First-principles data

We ran PBEsol on Ru₂RhNiAl₄ (Pmm2, #25) (-1% uniaxial strain along [100]) and found that its phonon-limited resistivity at 300 K is 5.4 μΩ cm. When K3ZnF6 (P-1) (+3% biaxial strain in the (001) plane) is calculated with SOGGA, the energy relative to the unstrained cell is 0.827 meV/atom and the mean in-plane stress, positive in tension is 0.219 GPa. When Mg₄HgZnO₆ (P-3m1, #164) is calculated with AM05, the calculated smallest direct gap is 1.311 eV. When ordered Ga₀.₂₅Al₀.₇₅Sb (Pm, #6) is calculated with PBEsol, the mean distance from the Sb site to its 4 nearest neighbours is 2.665 Å. When Zn₂As (P4/nmm, #129) is calculated with PBEsol, the resistivity times mean free path, ρλ (along c) is 7.640 10⁻¹⁶ Ω m². We ran r2SCANh on YAgSeS (P3m1, #156) (+1% biaxial strain in the (0001) plane, other dimensions held) and found that its calculated band gap is 2.75 eV. When GeSi2 (P3m1) (-1.2% uniaxial strain along [0001]) is calculated with GFN1-xTB (tight binding), the volume is 22.6 Å³ per atom. We ran r2SCAN+D3(BJ)-ATM on BaP₂B₂O₇ (R-3m, #166) (remark: doubtful: it includes the strain energy of another functional's geometry) and found that its formation energy is -2.50 eV per atom. Experiment gives MnSe (α, NaCl type, Fm-3m) a density of 5.47 g/cm³ (X-ray lattice constant). When manganese(II) selenide (Cmc2₁, #36) is calculated with PBEsol, the lattice constant a is 4.054 Å, the lattice constant b is 6.830 Å, the lattice constant c is 6.666 Å, the density is 4.818 g/cm³ and the mean distance to the nearest neighbour is 2.457 Å. When RhPtAl₂ (Cmmm, #65) (on the lattice of RhNiAl2) is calculated with HSE03 (remark: doubtful: it relaxed to a cell whose proportions differ from the given one's by over 8%), the calculated band gap is 0.00 eV. When WMnNiAl (F-43m, #216) is calculated with AM05+SOC, the density of states within about 0.2 eV of the Fermi level is 1.167 states/eV per atom. We ran BEEF-vdW on AuGeTe₄ (C2/m, #12) (-1.2% biaxial strain in the (010) plane) and found that its density of states within about 0.2 eV of the Fermi level is 0.549 states/eV per atom, its energy relative to the unstrained cell is 1.195 meV/atom and its mean in-plane stress, positive in tension is -0.468 GPa. When lutecium (P6₃/mmc, #194) (+3% biaxial strain in the (11-20) plane) is calculated with HSE06 (remark: without LO-TO splitting), the highest zone-center phonon is 110 cm⁻¹. We ran PBEsol on Pb₃SSe₂ (C2/c, #15) and found that its lowest optical phonon at the zone centre (negative if imaginary) is 34.92 cm⁻¹. When chalcopyrite Ga₀.₅Al₀.₅As (I-42d, #122) is calculated with HSE06, the calculated band gap is 2.11 eV. When B1 yttrium mononitride (+1.5% biaxial strain in the (001) plane, other dimensions held) is calculated with r2SCAN, the energy relative to the unstrained cell is 8.252 meV/atom and the mean in-plane stress, positive in tension is 5.750 GPa.